{"formula": "WSi2 (tungsten silicide)", "sg": "#139", "case": "free-standing (101) slab, 1.78 nm thick,, 18 atomic layers, Si termination top and bottom, bulk-truncated d_12(Si–W) = 0.99 Å", "xc": "RPBE on rescaled r²SCAN geometries", "density of states at the Fermi level [states/(eV atom)]": 0.412}
{"formula": "polar tetragonal (P4mm) PbTiO3(001) slab between the (001) faces of two short-circuited platinum electrodes", "case": "17 cation planes thick, ending in PbO, fcc Pt strained to fit the film, abrupt single-domain model, with Sr in place of all the outermost cations at its top interface, polarized toward the top interface, at the interface that the polarization points toward", "xc": "r²SCAN+rVV10", "remark": "not checked against measurements", "density of atomic contacts across the interface between film-side Sr and electrode-side Pt [per nm²]": 33.2, "length of the shortest contact between strontium in the film and platinum in the electrode [Å]": 2.96, "average Sr–Pt contact length (Sr in the film, Pt in the electrode) [Å]": 3.74}
{"formula": "TiSi2", "sg": "Fddd", "case": "interstitial He, under 1 bar of He, if no compound forms", "xc": "RPBE on rescaled r²SCAN geometries", "remark": "not checked against measurements", "base-10 logarithm of the solid solubility of helium at 100 °C in atoms per matrix atom": -61.2, "base-10 logarithm of the solid solubility of helium at 400 °C in atoms per matrix atom": -36.6, "base-10 logarithm of the solid solubility of helium at 800 °C in atoms per matrix atom": -25.1}
{"formula": "nonpolar o-phase (Pbcn) Hf0.5Zr0.5O2 (110) film with 2 layers of metal ions and vacuum on both sides", "case": "Miller indices referred to a 5.0 × 5.7 × 5.2 Å cell, alternating Hf and Zr planes, clean surface", "xc": "r²SCAN+rVV10", "remark": "not checked against measurements; the film left that phase as it relaxed, and what it became depends on the search", "mean effective coordination number CN_eff for cation plane 1 from the top surface and its counterpart from the bottom surface": 5.4}